DFT results

formula	space group	functional	remark	result
MoSe4	P2_1, No. 4	r2SCAN+rVV10	-	V/N 27.0 Å^3/atom
GeV2N4	Fd-3m, No. 227	GGA-PBEsol	the magnetic order is undecided	site magnetic moment (max.) 0.26 μ_B; spontaneous magnetization 0.11 T; magnitude of the spin polarization at the Fermi level 2 %; ferromagnetic stabilization energy relative to the lowest competing magnetic order 4 meV per magnetic atom
ordered Sc0.8In0.2N	P3m1, No. 156	r²SCAN	-	V/N 12.1 Å^3/atom
Nb2WCoB3	Cmcm, No. 63	r²SCAN	-	formation energy per atom -0.63 eV per atom